First-principles data

Calculations on Rh(acac)3* → Rh(acac)2* + acac* on Rh(211) (acac: acetylacetonate) with harmonic transition-state theory on optB88-vdW//rev-vdW-DF2 (remark: the same calculation in rev-vdW-DF2 missed its lab check on barriers; DFT didn't follow the whole path) yield a 200 °C forward rate constant, log10(k/s⁻¹) of 1.5, a 300 °C forward rate constant, log10(k/s⁻¹) of 3.3, a 400 °C forward rate constant, log10(k/s⁻¹) of 4.7, a lg(k_rev/s⁻¹) at 300 °C, site-normalised, unit coverages of -17.1 and a log₁₀ of the surface reaction probability per collision from the gas phase at 300 °C of 0.0. Calculations on tetragonal (P42/nmc) ZrO₂:Sb with Sb at a cation-site fraction of 6.25% and compensating V_O at an O-site fraction of 1.56% (zero pressure, one Zr₃₀Sb₂O₆₃ SQS) with r2SCAN+rVV10 yield an effective coordination number of antimony of 4.1, a mean bond length at Sb sites of 2.098 Å, an effective coordination number of zirconium of 6.5, a mean bond length at Zr sites of 2.147 Å, an effective coordination number of oxygen of 3.3 and a mean bond length at O sites of 2.147 Å. With r2SCAN on HSE06 geometries, we obtain for Niᵢ in monoclinic hafnium oxide [P2₁/c] (charge -1, spin 1/2, about C1 symmetry, nucleus: Hf with 7 O at 2.10 to 2.26 Å and 1 Ni at 2.71 Å, 2.71 Å from the atom with the most spin) (remark: hardly checked against measurements for such a metal; this charge is never the stable one; the orbital term is left out, and may be large; the isotropic part lacks core polarization) an isotropic hyperfine coupling constant of ¹⁷⁷Hf of -8.11 MHz and a ¹⁷⁷Hf anisotropic hyperfine parameter b (A∥ = a + 2b) of 1.17 MHz. Calculations on Pca2₁ ZrO₂ (film orientation (111), biaxial strain ε = +3%) with PBEsol (remark: not checked against measurements) yield an a-axis length of 5.327 Å, a cell length b of 5.114 Å and a unit-cell parameter c of 5.116 Å. With PBEsol ΔSCF on r2SCAN+rVV10 geometries, we obtain for a surface O atom (bonded to H, and to P of the adsorbate; donating an H bond to O; 2.2 Å above the adsorbate-free surface's top heavy atom) beside reacted PF5 (split into F4HOP (with OH from the slab, with no bond to the surface) and F (on Al)) on hydroxylated α-Al₂O₃ (0001) facet with bridge-bonded OH at a surface concentration of 15.3/nm² (at a coverage of 0.73/nm²) (remark: its lab check passed, but had no case like this; other products may be lower) an EB(O 1s) (adsorbate-free surface E_vac = 0, calibrated to one experimental line) of 537.76 eV and an O 1s binding energy shift relative to the substrate peak of 3.42 eV. With one-shot HSE06 on r2SCAN+rVV10 orbitals and geometries, we obtain for a freestanding (001)-oriented monoclinic Hf₀.₅Zr₀.₅O₂ (P21/c) thin film with a thickness of 8 cation layers (alternating Hf/Zr layers, 2 substitution(s) of 2 F for one O per 27 Å² cell on each side) (remark: not checked against measurements) a surface energy σ (mean of both faces, relative to the crystal and free HF and H2O at 0 K) of -1.0 J m⁻², an E − E_ref (ref.: bulk monoclinic P21/c with isolated HF and H₂O at 0 K) of -201.8 meV per cation, an energy of the parent bulk crystal relative to the bulk monoclinic (P21/c) phase of 0.1 meV per cation, a ΔE_rxn per O exchanged for 2 F (clean-slab reference, HF consumed, H₂O formed, negative if favored) of -2.091 eV and an ionisation potential shift relative to the clean slab (measured from the bulk valence band maximum, averaged over the two faces) of 1.76 eV. Calculations on a Ga atom (bonded to 4 O at 1.81 to 1.92 Å) (the higher in coupling of 2 such) in melt-quenched amorphous InGaZnO₄ (quench rate 3 K/ps) (defect-free quenched configuration #2) with HSE06 on r2SCAN geometries (remark: such values missed their lab check; a learned potential made the glass) yield a C_Q(⁷¹Ga) of 28.2 MHz. Calculations on the gas-phase reaction LiCp → Li + Cp with ωB97M(2)//PBE0-D3(BJ) (remark: not checked against measurements) yield a bond dissociation enthalpy, ΔH_298 of 360.7 kJ mol⁻¹. With rev-vdW-DF2, we obtain for SiHOC(CH₃)(CHC(CH₃)(O)) adsorbed on Ni/Si-terminated NiSi(111) a net Bader charge of the adsorbate of -1.16 e, a work function change upon adsorption at one adsorbate per 1.16 nm² of -0.39 eV and a maximum harmonic vibrational wavenumber of the adsorbate of 3080 1/cm. With LDA, we obtain for antipolar orthorhombic Pbca Hf₀.₅Zr₀.₅O₂ with a scandium cation fraction of 6.25% and a compensating oxygen-vacancy concentration of 1.56% of O sites (epitaxially strained to the (001) plane of the polar phase at 0% biaxial strain, in its own lowest-energy orientation, single Hf₁₅Zr₁₅Sc₂O₆₃ SQS) (remark: not checked against measurements) a theoretical bandgap (counting any defect levels) of 3.5 eV. Calculations on an isolated Y⁰–Y⁰ atom pair (lowest-lying state found, unrestricted orbitals) with scalar-relativistic r2SCAN yield an expectation value of S² at a separation of 1.3 Å of 6.01, an expectation value of S² at a separation of 1.4 Å of 6.01, an expectation value of S² at a separation of 1.5 Å of 6.01, an expectation value of S² at a separation of 1.6 Å of 6.01, an expectation value of S² at a separation of 1.8 Å of 6.02 and an expectation value of S² at a separation of 2 Å of 0.00. With rev-vdW-DF2//r2SCAN+rVV10, we obtain for the etch step (*Si)2(*SiH)SiF + HF(g) + H2O(g) → (*Si)2SiF2 + *SiH2 + H2O(g) (HF breaking the Si-Si dimer bond, with H2O as the proton's relay; biaxially strained by -2%) on (2×1)-reconstructed Si(100) surface with each dimer atom capped by a single H (A_cell = 1.14 nm²) (remark: r2SCAN+rVV10 missed its lab check on barriers) an activation energy Ea with respect to the adsorbed reactant state of 1.08 eV, a barrier height relative to the separated reactants of 0.32 eV and a reverse barrier height measured from the adsorbed product state of 1.86 eV.